First-principles data

NaGeSb [P6_3mc, No. 186], Si atom occupying a Sb lattice site, 1 in every 8 substituted
functional: MACE-MPA-0 (machine-learned potential)
ΔE_sub: 0.8 eV